crystal, case, theory, remark, ⁶⁷Zn isotropic hyperfine interaction A_iso [MHz], ⁶⁷Zn dipolar hyperfine coupling T (A∥ = a_iso + 2T) [MHz]
wurtzite OZn, "O_i center, charge +1, spin 1/2, about C1 symmetry, nucleus: Zn with 4 O at 1.91 to 2.07 Å, 2.07 Å from the atom with the most spin", PBEsol on HSE06 geometries, the isotropic part lacks core polarization, -6.49, 2.66